{"formula": "WTaSi2", "sg": "Pmc21, #26", "xc": "WC+SOC", "computed band gap [eV]": 0.0}
{"formula": "Bi4NO4Br", "sg": "C2/m", "xc": "PBE", "computed band gap [eV]": 0.5}
{"formula": "cristobalite-type BPO4", "sg": "I-4", "xc": "MS2", "computed band gap [eV]": 8.1}
{"formula": "BaPbSn2O6", "sg": "P4/mmm, #123", "xc": "MS2", "computed band gap [eV]": 1.7}
{"formula": "BaI2", "sg": "P-3m1, #164", "xc": "HSE06@PBE", "computed band gap [eV]": 4.3}
{"formula": "ordered Zr0.5Ti0.5Se2", "sg": "P21/m, #11", "xc": "B3LYP", "computed band gap [eV]": 1.6}
{"formula": "w-BN", "sg": "P63mc", "case": "+0.75% biaxial strain in the (0001) plane", "xc": "HSE06@PBE", "computed band gap [eV]": 6.6, "measured": "unstrained BN (hexagonal, P63/mmc): band gap 6.4 eV (approximate)"}
{"formula": "Hf2TiN3", "sg": "P-3m1", "xc": "vdW-DF-cx", "computed band gap [eV]": 0.0}
{"formula": "anatase TiO2", "case": "under an applied pressure of 9 GPa", "xc": "GW (G0W0 from PBE)", "computed band gap [eV]": 3.5, "measured": "TiO2 (anatase, I41/amd) at ambient pressure: band gap 3.3 eV (298 K, stated as direct)"}
{"formula": "ordered In0.5Ga0.5Se0.5Te0.5", "sg": "Ima2, #46", "case": "+1.5% biaxial strain parallel to (001), zero out-of-plane strain", "xc": "PBE", "computed band gap [eV]": 0.0}
{"formula": "ordered Cd0.5Zn0.5WO4", "sg": "P2, #3", "case": "(010)-plane biaxial strain: +1.5%", "xc": "HSE06@PBE", "computed band gap [eV]": 4.7}
{"formula": "InAlAs2", "sg": "Pmn21", "xc": "HSE06@PBE", "computed band gap [eV]": 1.4}